a mean-field microkinetic model on rev-vdW-DF2 (worse than guessing on published processes) predicts that two-step (AB) thermal ALD of Mo on single-crystal Mo(110), A = Mo(C₆H₆)(CO)₃, B = HCHO (doses: 10 Pa for 2 s then 100 Pa for 10 s, with 5 s purges) (remark: this model missed its lab check; the model has no sink for the precursor's carbon, so any that stays limits growth; saturation is unsure, as dense layers rebuild the surface; no growth of Mo, with solid C favoured; that may be false, as this functional puts deposition too far uphill) has a net Mo atom uptake per ALD cycle at 100 °C of 0.00 atoms/nm², a net Mo atom uptake per ALD cycle at 200 °C of 0.00 atoms/nm² and a net Mo atom uptake per ALD cycle at 300 °C of 0.00 atoms/nm².